TlLi2AsSe2S2 [Fmm2] was studied in AM05, where its excess enthalpy over a mechanical mixture of I-42m Li2TlAsS4 and I-42m Li2TlAsSe4 equals 2.806 meV per atom.